PET-OMat-S (machine-learned potential) run on tetragonal Au₃Pd₄Cr (space group I4/mmm) finished: shear modulus (Hill average) = 42.98 GPa, Young's modulus (Hill average) = 116.8 GPa, elastic constant C11 = 169.0 GPa, elastic constant C12 = 111.5 GPa, elastic constant C13 = 127.3 GPa, elastic constant C33 = 173.6 GPa
DFT-PBEsol run on monoclinic AlIn₆AsP₂Sb₄ (space group Cm) finished: energy of formation = -0.12 eV per atom
r²SCAN+D3(BJ)-ATM+SOC run on tetragonal Sn₂Zn₄Rh₈CdMg (space group I4/mmm), using the MgCdRh₈Zn₄Ge₂ cell parameters finished: density of states within about 0.4 eV of the Fermi level = 0.304 states/eV per atom
TM run on tetragonal GaNi₂Co (space group P4/mmm), (001)-plane biaxial strain: -3% finished: density of states within about 0.2 eV of the Fermi level = 0.884 states/eV per atom, mean Fermi velocity = 2.311 10⁵ m/s, spin polarisation near the Fermi level = -66.20 %, largest spin moment on one atom = 1.247 μB, energy relative to the unstrained cell = 11.48 meV/atom, mean in-plane stress, positive in tension = -3.538 GPa
DFT-HSE06 run on monoclinic BaSeP₂O₈ (space group C2/m), (001)-plane biaxial strain: -4.5% finished: theoretical band gap = 3.97 eV
r²SCAN+SOC run on LaDyCu2Si2 (space group P-3m1) finished: theoretical band gap = 0.00 eV
DFT-HSE06 run on Cu2CdSiSe2Te2 (space group Fmm2), -0.75% biaxial strain in the (100) plane finished: theoretical smallest direct gap = 1.215 eV, energy relative to the unstrained cell = 1.000 meV/atom, mean in-plane stress, positive in tension = -0.807 GPa
DFT-r2SCAN run on In3BN2P2 (space group P3m1), -1.2% biaxial strain in the (0001) plane finished: lattice constant a = 3.548 Å, lattice constant c = 12.30 Å, density = 5.513 g/cm³, mean distance to the nearest neighbour = 2.039 Å, shortest distance from In to its first shell of neighbours = 2.125 Å, longest distance from In to its first shell of neighbours = 2.189 Å
HSE06+D3 run on triclinic C₁₂H₁₀Cl₂HgN₂O₄ (space group P-1), (001)-plane biaxial strain: -3% finished: mean electron mass = 4.45 electron masses
DFT-HSE06 run on chalcopyrite copper aluminium disulphide (space group I-42d), applied [100]–[001] shear of +6.75% finished: theoretical smallest direct gap = 3.066 eV, hole mass (harmonic mean over directions) = 0.772 m_e, energy relative to the unstrained cell = 13.32 meV/atom, shear stress = 3.390 GPa [measured: unstrained CuAlS2 (I-42d): hole mass 1.1 m_e (single crystal, heavy holes, topmost valence band V1, from exciton translation mass 1.0-1.3, exciton reflectivity analysis); unstrained CuAlS2 (chalcopyrite, I-42d): band gap 3.49 eV (direct)]
PET-OMat-S (machine-learned potential) run on hexagonal PdCuMg₄Ge₂ (space group P-6m2) (remark: without LO-TO splitting) finished: top optical phonon = 297 cm⁻¹
HSEsol+SOC run on Li3MgO (space group Pm-3m) finished: density of states within about 0.2 eV of the Fermi level = 0.395 states/eV per atom, shear modulus (Hill average) = 14.93 GPa, Young's modulus (Hill average) = 39.79 GPa, elastic constant C11 = 55.36 GPa, elastic constant C12 = 31.74 GPa, elastic constant C44 = 17.46 GPa